* Si: the Si(001) surface with 1 P and 2 H added, and 2 Si removed, structure 5aed02: PBEsol energy relative to the starting structure -0.61 eV